First-principles data

Within r2SCAN+rVV10, MoO2Cl2 adsorbed on a full inhibitor layer of C6H6 (bound by C6H6 → C6H5* + ½ H2; 2.6 per nm²), less one molecule per cell, on clean molybdenum (110) surface (1.54 nm² cell) is found to have a shortest oxygen–molybdenum distance, from the molecule to the surface of 2.07 Å, a nearest molecule-to-surface Mo-Mo distance of 2.52 Å, a precursor Mo height above the top non-hydrogen atom of the undisturbed layer of -0.5 Å and an adsorbate net charge from Bader analysis of -2.52 e.